Q: What does HSE06-D3(BJ)//r²SCAN+rVV10 give for the etch step (*O)2SiF2 + HF(g) → (*O)SiF3 + *OH (HF breaking the Si-O back bond; once the site has reacted with 1 HF) on (10-10) face of α-quartz SiO2 carrying 7.6 vicinal silanol groups per nm² (supercell cross-section 1.31 nm²)?
A: The calculated initial thin-slab band gap including surface states is 7.31 eV, the vacuum-aligned HOMO level of the starting slab is -9.23 eV, the lowest unoccupied level of the slab relative to the vacuum level before reaction is -1.92 eV, the calculated E_g of the thin slab at the TS, surface states included is 7.14 eV and the calculated E_gap (thin slab, incl. surface states, products adsorbed) is 7.15 eV.

Task: estimate the HSE06-D3(BJ)//r²SCAN+rVV10 result for the reaction N-H* + GeF4 → N-GeF3* + HF (first ligand exchange) on β-Si3N4(0001) with respective NH2 and NH surface densities of 6.0 and 6.0 nm⁻² (slab area 1.50 nm² per cell).
Answer: calculated band gap of the thin slab before the reaction step (surface states included) 4.14 eV, vacuum-referenced highest occupied level of the unreacted slab -4.86 eV, slab LUMO energy relative to vacuum before the reaction step -0.73 eV, calculated thin-slab E_g at the TS including surface states 4.36 eV, calculated thin-slab E_g including surface states after reaction and desorption of any gaseous byproduct 4.33 eV and top of the slab's occupied states referenced to vacuum after the step once any gaseous product has left -5.62 eV